First-principles data

Q: What does r2SCAN give for low-density amorphous InGaZnO4 (5.53 g/cm³) with one O atom replaced by N (oxygen site, original nearest neighbors: Zn 1.96 Å, In 2.05 Å, In 2.07 Å) (remark: a learned potential made the glass; not checked against measurements, and a related check on crystals missed; one site in one model; includes a lasting rearrangement of the glass)?
A: The (+/−) CTL above the VBM is 0.38 eV.

Task: estimate the HSE06 ΔSCF on r²SCAN+rVV10 geometries result for a Fe atom (bonded to 10 C) of gaseous bis(cyclopentadienyl)iron (FeCp2) (free molecule) (remark: less sure for a transition metal in a compound).
Answer: Fe 2p3/2 binding energy shift relative to Fe bonded to 5 C in gas-phase Fe(CO)5 -2.56 eV

Q: What does scalar-relativistic ωB97M-V give for an isolated pair of neutral Ag and Re atoms (lowest electronic state found, relative to the separate atoms) (remark: not checked against measurements)?
A: The pair potential V(r) at r = 0.4 Å is 7889.4 eV, the pair potential V(r) at r = 0.45 Å is 5449.6 eV, the pair potential V(r) at r = 0.5 Å is 3862.3 eV, the pair potential V(r) at r = 0.6 Å is 2093.8 eV, the pair potential V(r) at r = 0.7 Å is 1199.4 eV and the pair potential V(r) at r = 0.8 Å is 699.7 eV.

Task: estimate the ωB97M-V//ωB97X-D3(BJ) result for gaseous GeF(dmamp) (name: (1-dimethylamino-2-methyl-2-propoxo)fluorogermanium) (remark: the ion is at best metastable).
Answer: Ge 4p AO contribution to the excess-electron MO (rearranged anion) 87 %, O 2p AO contribution to the excess-electron MO (rearranged anion) 5 % and rms radius of the added electron's orbital after rearrangement of the anion 2.1 Å

Q: What does RPBE//rev-vdW-DF2 give for the reaction Ru(C2H5)* → Ru(C2H4)* + H* on Ru(10-15) (remark: the barrier may be too low, as DFT didn't follow the whole path)?
A: The activation energy from the adsorbed reactant is 0.11 eV.

Q: What does PBE0-D3(BJ) give for gaseous Hf(NEt2)(OMe)3?
A: The d(Hf-N), centre to ligand is 2.045 Å, the d(Hf-O), centre to ligand is 1.922 Å, the IAO atomic charge at the Hf centre is 1.52 e and the q(Hf) of the central atom from Bader analysis is 2.63 e.

Task: estimate the r²SCAN+rVV10 result for In-doped wurtzite AlN with In on 33.3% of cation sites (Al32In16N48 SQS (one configuration), (0001) film strained biaxially by -1%, homogeneous +P to -P or reverse switching through the layered hexagonal structure).
Answer: saddle-point volume per cation site 22.57 Å^3, lattice parameter ratio c/a of the transition-state structure 1.577 and calculated electronic band gap (at the transition state) 2.37 eV

Task: estimate the RPBE//r²SCAN+rVV10 result for the reaction O-H* + MoO2Cl2 → O-MoO2Cl* + HCl (first ligand exchange) on hydroxylated (111) surface of bixbyite-type Y2O3, bearing 3.1 bridging OH groups per square nanometre (1.94 nm² slab cell) (remark: not checked against measurements).
Answer: energy of adsorption before reaction, with negative values for bound states -1.33 eV, net reaction energy including product desorption, from separated reactants to separated products -0.40 eV, overall reaction energy at the best site found, separated reactants to separated products -0.68 eV, reaction energy from separated reactants to adsorbed products, before desorption -0.47 eV and desorption energy of the gaseous product 0.08 eV

Q: What does PBEsol give for SrTiO3 perovskite (2 Nd_Sr + 1 Sr vacancy per 4 f.u.) (Cm symmetry, lowest in energy of the configurations tested, zero-stress cell, axes a_pc ≤ b_pc ≤ c_pc, single domain at constant strain and 0 K) (remark: the same calculation in r2SCAN+rVV10 missed its lab check; a very soft mode makes the permittivity uncertain along one axis; functionals disagree over twofold along one direction; the cell is polar, so this may be a frozen ferroelectric's response; omits the quantum motion that keeps real SrTiO3 non-polar)?
A: The smallest principal static dielectric constant ε_s,min is 96.4, the principal static dielectric constant ε_2 (ε_1 ≤ ε_2 ≤ ε_3) is 136 and the largest principal static dielectric constant is 550.

Task: estimate the DD-r²SCAN result for interstitial Si in beta-Si3N4 (space group P63/m) (net spin 0 μB at charge -2 and 1 μB at charge -3) (remark: a lower electronic state was found; such values missed their lab check).
Answer: lattice relaxation energy in charge state -2, starting from the relaxed structure of charge state -3 1.48 eV and lattice relaxation energy in charge state -3, starting from the relaxed structure of charge state -2 1.94 eV

Q: What does r²SCAN ΔSCF give for the vacancy–Si complex (v_Ga–Si_Ga) in monoclinic Ga2O3 (charge -2, on the Ga site with 4 O at 1.84 to 1.87 Å, atom: O with 1 Si at 1.75 Å and 2 Ga at 1.95 Å, 1.7 Å from the defect) (remark: such values missed their lab check)?
A: The O 1s binding energy shift with respect to the corresponding site in the pristine bulk is -0.87 eV, the O 1s binding energy minus its site-averaged value in the defect-free lattice is -1.09 eV, the initial-state O 1s binding-energy shift with respect to the corresponding site in the pristine crystal is -1.12 eV and the screening contribution to the O 1s binding-energy shift with respect to the corresponding site in the pristine crystal is 0.25 eV.

Q: What does HSE06 on r²SCAN geometries give for ZnO (P63mc) with In on 2.08% of the Zn sites (8.8×10²⁰ cm⁻³) (periodic array of neutral dopants, at the undoped r2SCAN lattice, no spin-orbit coupling) (remark: not checked against measurements)?
A: The Fermi energy referenced to the CBM (RBA, dopant-free host, same electron density) is 1.011 eV and the rigid-band DOS at E_F of the host at the same n-type carrier concentration is 1.7e+21 per eV per cm³.

Task: estimate the HSE06 ΔSCF on r²SCAN+rVV10 geometries result for a C atom (in C6H16MoN3; bonded to 3 H and N; one of 2 alike) of the adsorbed product of the step O-Mo(NtBu)2(NMe2)* → O-Mo(NtBu)(NMe2)(NH)* + Me2C=CH2 (earlier: Mo(NtBu)2(NMe2)2 binds at O-H and loses NMe2 as HNMe2) on α-cristobalite SiO2(101) with 4.9 single silanols per nm² (coverage 0.61 per nm²) (remark: not checked against measurements; the product may have lower forms).
Answer: core-level C 1s binding-energy shift (relative to C bonded to 3 H and N in gaseous Mo(NtBu)2(NMe2)2) 0.60 eV

Task: estimate the ωB97M-V//ωB97X-D3(BJ) result for the gas-phase dissociative electron attachment e⁻ + Te(vinyl)2 → Te(vinyl)⁻ + C2H3 (remark: not checked against measurements).
Answer: thermodynamic threshold (T = 0 K) 0.68 eV

Q: What does B3LYP-D4/C-PCM with no outer waters give for aqueous [TeO(HO2)(OH)4]⁻ (octahedral, singlet, ligand bound by 1 O, protonated at O; ligand, in any protonation state: peroxide)?
A: The Te–O(ligand) distance is 2.090 Å, the Te–O_oxo distance is 1.849 Å, the shortest Te–O(hydroxo) bond distance is 1.986 Å and the longest Te–OH bond length is 2.012 Å.

Task: estimate the RPBE//r²SCAN+rVV10 result for the reaction O(surface) + H2S(g) → S(surface) + H2O(g) on initially bare bixbyite In2O3(111), after replacing 6.8 O per nm² by S (lateral cell area of 1.78 nm²) (remark: not checked against measurements).
Answer: mean energy of reaction for building up this coverage from zero -0.69 eV and ΔE_r averaged over the coverage interval starting at 5.1 nm⁻² and ending at this coverage -0.20 eV

Q: What does scalar-relativistic r²SCAN give for a free pair of neutral krypton and ruthenium atoms (ΔE = E_pair − ΣE_atom, lowest electronic state identified) (remark: not checked against measurements)?
A: The pair potential V(r) at r = 2.4 Å is 0.702 eV, the pair potential V(r) at r = 2.6 Å is 0.306 eV, the pair potential V(r) at r = 2.8 Å is 0.127 eV, the pair potential V(r) at r = 3 Å is 0.044 eV and the pair potential V(r) at r = 3.25 Å is 0.000 eV.

Q: What does PBEsol ΔSCF on r²SCAN geometries give for O on C's site next to O on C's site in 4H-SiC (space group P63mc) (4H polytype, charge +2, on the C site with 4 Si at 1.88 to 1.90 Å, atom: O with 3 Si at 1.85 to 1.86 Å, part of the defect) (remark: such values missed their lab check)?
A: The O 1s core-level shift with respect to O_C in the +2 charge state is -0.36 eV.

Q: What does HSE06 on r²SCAN+rVV10 geometries give for polar orthorhombic Hf0.5Zr0.5O2 (space group 29) with a cation-site Ti fraction of 6.25% ((111) film, in-plane biaxial strain 0%, a single quasi-random Hf15Zr15Ti2O64 configuration) (remark: not checked against measurements)?
A: The calculated electronic band gap (counting any defect levels) is 4.68 eV.

Task: estimate the LAK + Boltzmann transport with a constant mean free path result for Li4RhH4 (space group I4/m) (r2SCAN structure) (remark: the same calculation in r2SCAN missed its lab check; a component's sign depends on the scattering that is assumed).
Answer: normal Hall coefficient at 295 K (low field along a, negative for n-type conduction) -0.527 ×10⁻¹⁰ m³/C, low-field ordinary Hall coefficient R_H at 295 K for B ∥ c -9.76 ×10⁻¹⁰ m³/C and low-field ordinary Hall constant at 295 K, averaged over field directions (positive if hole-like) -3.60 ×10⁻¹⁰ m³/C

Q: What does PBEsol + non-self-consistent spin-orbit coupling on rescaled r²SCAN geometries give for a free-standing (110) slab, 0.4 nm thick, of Rh (space group Fm-3m) (3-atomic-layer-thick film) (remark: functionals differ widely on its moments; run without spin, though it may be magnetic)?
A: The N(E_F) is 2.28 states/(eV atom).

Task: estimate the HSE06//r²SCAN+rVV10 result for initially clean a-Al2O3 after O → 2 Cl exchange at 7.2 O sites per nm² (lateral cell area of 1.11 nm²) (remark: a rebuilt layer, which a real surface needn't reach; one patch of a glass that a learned potential made).
Answer: E_v of the slab's upper half relative to E_vac -8.98 eV and LUMO level of the upper half of the slab relative to vacuum -3.52 eV

Q: What does transition-state theory with Eckart tunneling on ωB97M-V//ωB97X-D3(BJ) give for the gas-phase reaction CoCp(CO) + C6H5OH → CoH(OC6H5)Cp(CO) (second reactant: a molecular model of a phenolic hydroxyl; surface modeled: an oxidised carbon mask, or a resist) (remark: not checked against measurements; needs a change of spin, so may be far slower)?
A: The log10 k_HPL (singlet pathway, T = 100 °C, k in cm³/molecule/s) is -29.4, the log10 k_HPL (singlet pathway, T = 200 °C, k in cm³/molecule/s) is -26.7, the log10 k_HPL (singlet pathway, T = 300 °C, k in cm³/molecule/s) is -24.9 and the log10 k_HPL (singlet pathway, T = 400 °C, k in cm³/molecule/s) is -23.7.

Q: What does r²SCAN with semicore states give for an O atom (bonded to 4 In at 2.15 to 2.19 Å) in amorphous In-Zn oxide (In:Zn = 2:1) (defect-free, quenched sample 2) (remark: such values missed their lab check; a learned potential made the glass)?
A: The ¹⁷O quadrupolar coupling constant C_Q is 2.02 MHz.